We ran r2SCAN meta-GGA on CaRh2IrC [P4/mmm] and found that its interband ε_2 at 0.5 eV is 19, its interband ε_2 at 0.75 eV is 25, its interband ε_2 at 1 eV is 21, its interband ε_2 at 1.25 eV is 24, its interband ε_2 at 1.5 eV is 24 and its interband ε_2 at 2 eV is 24.
We ran r2SCAN meta-GGA on ordered RuSn0.5Ge0.5 [P4/mmm] and found that its interband ε_2 at 3 eV is 13 and its interband ε_2 at 5 eV is 7.6.
We ran r2SCAN meta-GGA on the Mössbauer signal from 99Ru nuclei in Zr4NbRu5 intermetallic [P4/mmm] and found that its average Mössbauer isomer shift (IS) referenced to ruthenium metal is -0.03 mm/s.
When CuFeICl3 [P1] is calculated with r²SCAN+U+rVV10 shifted to the HSE06 gap, the long-wavelength limit of the optical refractive index n_∞ is 2.22, the electronic dielectric constant is 4.92, the refractive index n (λ = 589 nm) is 3.44, the optical anisotropy Δn in the long-wavelength limit is 0.230, the birefringence at a wavelength of 589 nm is 1.015 and the absorption threshold for vertical transitions at α = 1 μm⁻¹ is 2.09 eV.